tetragonal copper dialuminide in I4/mcm, #140, Si_Cu-O_i pair, θ structure, 96-site cell, d = 3.09 Å, 2 host atoms neighbouring both, O with 4 Al neighbours
functional: r2SCAN
nearest O–Al separation: 1.91 Å